DFT results

Ta2NbVN4 (P-6m2), Mn substituting for V, 1 in 4 by PBEsol+DMFT => largest lasting moment of a d shell in the paramagnet 3.490 μB, largest instantaneous moment of a d shell 3.729 μB
MoPb3O8 (Immm) by DFT-r2SCAN => formation energy -1.33 eV per atom
Mg15Si (P-6m2), neutral Si interstitial (Si_i), 48-atom cell, Si-rich by optB88-vdW (remark: doubtful: it includes the strain energy of another functional's geometry) => formation energy 0.54 eV
RhCoCu2Al6 (P3m1) by PET-OMat-S (machine-learned potential) => lowest optical phonon at the zone centre (negative if imaginary) 85.96 cm⁻¹